First-principles data

[HSE06-D3(BJ)//r²SCAN+rVV10] AlN(101̄0) fully covered by NH₂ on the top Al sites and H on the top N sites, one per site, reaction N-AlMe(OiPr)* + H → N-AlMe* + iPrOH (ligand's removal by a hydrogen atom; following N-H* + AlMe2(OiPr) → N-AlMe(OiPr)* + CH4; the grafted Al is bonded to one N and one NH2 of the surface), in-plane supercell area 0.93 nm² (remark: not checked against measurements): activation energy from the adsorbed state = 0.68 eV, apparent activation energy (TS relative to the separated reactants) = 0.54 eV, activation energy of the reverse reaction starting from the adsorbed products = 0.05 eV, overall reaction barrier, maximum energy rise from any state to a subsequent state, including product desorption = 0.82 eV
[optB88-vdW//r²SCAN+rVV10] Cu₂O(100) with 5.6 bridging OH/nm² (model of native copper oxide), reaction O-H* + RuO4 → O* and (RuO4·H)*, in-plane cell area 1.43 nm² (remark: r2SCAN+rVV10 missed its lab check on barriers; an electron probably moves on adsorption; its electronic state is in doubt): activation barrier from the adsorbed state = 0.64 eV